We ran r2SCAN+rVV10 on YCo2AlC(1 0 0) surface in Cmcm, #63 (film thickness 7.6 Å) and found that its electronic density of states near the Fermi level (within about 0.2 eV) is 0.728 states/eV per atom.

When a neutral hafnium-on-manganese antisite defect (Hf_Mn) in Hf4Mn in I4/m, #87 (25-atom simulation cell, Hf-rich chemical potentials) is calculated with WC (remark: doubtful: it includes the strain energy of another functional's geometry), the ΔEf is 1.1 eV.

When La3Ir(1 0 0) surface in Pnma, #62 (film thickness 3.7 Å) is calculated with r²SCAN, the electronic density of states near the Fermi level (within about 0.2 eV) is 1.538 states/eV per atom.

We ran r2SCAN+D3(BJ)-ATM+SOC on a neutral palladium vacancy (V_Pd) in L11 PdAg (32-atom host supercell) and found that its electronic density of states near the Fermi level (within about 0.4 eV) is 0.442 states/eV per atom.

We ran HSE on NaLiZnTe2(11-20) surface in P3m1, #156 (film thickness 6.6 Å) and found that its theoretical band gap is 2.7 eV.

When Pb substituting for Bi in PtPdAuBi in F-43m (1 in 8) is calculated with MS-B86bl (remark: doubtful), the electronic density of states near the Fermi level (within about 0.4 eV) is 0.418 states/eV per atom.

When a neutral tin vacancy (V_Sn) in Pd4Cu3Sn2 in C2/m, #12 (36-atom supercell, elemental reference states) is calculated with HSE (remark: doubtful: it includes the strain energy of another functional's geometry), the ΔEf is 2.5 eV.

When substitutional sulfur on the nitrogen site (S_N) (next to 1 Nb, 1 Ta and 4 Ti) in Ti2TaNbN4 in I4/mmm, #139 (1 out of 20) is calculated with optB88-vdW, the electronic density of states near the Fermi level (within about 0.4 eV) is 0.436 states/eV per atom.

When the (100) surface of YInSe3 in P21/m (13.9 Å film) is calculated with HSE, the valence band maximum below the vacuum level is 6.2 eV.

We ran r²SCAN on Cd3HgS4 in P-4m2 and found that its cell parameter a is 4.169 Å and its c lattice constant is 11.76 Å.

We ran PET-OMAD-S (machine-learned potential) on InGa3Al4As8 in C2, #5 and found that its atomic volume is 23 Å^3/atom.

When a neutral carbon vacancy (V_C) (site 2 of 2) in a sheet of ZnB2C8N8 (19-atom host supercell) is calculated with r²SCAN (remark: doubtful), the valence band maximum below the vacuum level is 9.0 eV.

We ran HSE06+D3(BJ) on a two-dimensional structure of HfSbS4 in C2/m, #12 (1 ML) (remark: doubtful) and found that its workfunction is 5.9 eV.

We ran HSE on a neutral La vacancy in CsLa2CuSe4 in Cmcm (32-atom cell) and found that its theoretical widest gap in the density of states around EF is 0.896 eV, its theoretical ε(lowest unoccupied) − ε(highest occupied) is 0.426 eV, its M_tot per cell is 3 μ_B and its maximum local spin moment is 0.313 μ_B.

We ran r²SCAN on substitutional lithium on the aluminum site (Li_Al) in CsCl-type PdAl (1 out of 16) and found that its cell parameter a is 3.048 Å, its average bond length at the dopant site (8 nearest neighbors) is 2.679 Å and its lattice volume change on a per-atom basis is -0.400 %.

We ran MEAM (force field) on Fe7Co in I4/mmm, #139 and found that its elastic stiffness c44 is 129.5 GPa, its VRH Poisson's ratio is 0.307, its aggregate compressional wave velocity VP is 6.069 km s⁻¹, its aggregate shear-wave velocity VS is 3.204 km s⁻¹ and its Debye temperature derived from elastic moduli is 470.1 K.